Computed values

[HSE06] L12 Pd₃Pt, ε_biax = -1% in the (001) plane (remark: without LO-TO splitting): highest zone-center phonon frequency = 223 cm-1
[PBEsol] Mg2AgInSe4 (I-42m), +1.5% biaxial strain in the (100) plane (remark: without LO-TO splitting): highest zone-center phonon frequency = 276 cm-1
[PBEsol] Rb2MgCdF6 (Fm-3m), +1.5% biaxial strain in the (001) plane (remark: without LO-TO splitting): highest zone-center phonon frequency = 474 cm-1
[PET-OMat-S (machine-learned potential)] CsSbCl6 (R-3) (remark: without LO-TO splitting): highest zone-center phonon frequency = 308 cm-1